D03 Fe3Ga (at 6 GPa) was studied in DFT-HSE06 (remark: without LO-TO splitting), where its highest-frequency Γ mode without LO–TO splitting equals 290 cm^-1.

Within DFT-PBEsol, HfNiY (P4/nmm) (remark: without LO-TO splitting) is found to have a highest-frequency Γ mode without LO–TO splitting of 204 cm^-1.

Within DFT-HSE06, Fe6AlGaSi4 (I4/mmm) (remark: without LO-TO splitting) is found to have a highest-frequency Γ mode without LO–TO splitting of 480 cm^-1.

Within DFT-PBEsol, antifluorite Li2Te (Fm-3m) (-1.5% biaxial strain in the (001) plane, other dimensions held) (remark: without LO-TO splitting) is found to have a highest-frequency Γ mode without LO–TO splitting of 321 cm^-1.

AuIn2 (Fm-3m) (+1.5% uniaxial strain along [110], other dimensions held) was studied in DFT-HSE06 (remark: without LO-TO splitting), where its highest-frequency Γ mode without LO–TO splitting equals 115 cm^-1.

Within PET-OMat-S (machine-learned potential), O8Ru3W (Immm) (remark: without LO-TO splitting) is found to have a highest-frequency Γ mode without LO–TO splitting of 796 cm^-1.

Within PET-OMat-S (machine-learned potential), CsCuCdTe2 (Cmme) (remark: without LO-TO splitting) is found to have a highest-frequency Γ mode without LO–TO splitting of 257 cm^-1.

Within SevenNet-l3i5 (machine-learned potential), LaLuAg2Cu2Zn6 (Imm2) (-1.6% biaxial strain in the (010) plane) (remark: without LO-TO splitting) is found to have a highest-frequency Γ mode without LO–TO splitting of 241 cm^-1.

Within MACE-MPA-0 (machine-learned potential), Mg2Pt3Ta (P4/mmm) (remark: without LO-TO splitting) is found to have a highest-frequency Γ mode without LO–TO splitting of 278 cm^-1.

Ag2CsKO4 (C2) (-2% isotropic strain within the (001) plane) was studied in DFT-r2SCAN (remark: without LO-TO splitting), where its highest-frequency Γ mode without LO–TO splitting equals 595 cm^-1.

Zn2CdHgS3Se (Pm) (-1.2% biaxial strain in the (001) plane) was studied in PET-OMAD-S (machine-learned potential) (remark: without LO-TO splitting), where its highest-frequency Γ mode without LO–TO splitting equals 319 cm^-1.

Within PET-OMAD-S (machine-learned potential), MnTa3 (P4/mmm) (remark: without LO-TO splitting) is found to have a highest-frequency Γ mode without LO–TO splitting of 219 cm^-1.

Within DFT-PBEsol, LiPtTi4 (P4/mmm) (-2.4% biaxial strain in (110), no Poisson relaxation) (remark: without LO-TO splitting) is found to have a highest-frequency Γ mode without LO–TO splitting of 430 cm^-1.

Within PET-OMAD-S (machine-learned potential), CdHg3SSe2Te (Cm) (remark: without LO-TO splitting) is found to have a highest-frequency Γ mode without LO–TO splitting of 243 cm^-1.

KLaO2 (R3m) was studied in PET-OMat-S (machine-learned potential) (remark: without LO-TO splitting), where its highest-frequency Γ mode without LO–TO splitting equals 398 cm^-1.

Within CHGNet 0.3.0 (machine-learned potential), Ga4PSb3 (P-43m) (-1.5% uniaxial strain parallel to [111]) (remark: without LO-TO splitting) is found to have a highest-frequency Γ mode without LO–TO splitting of 237 cm^-1.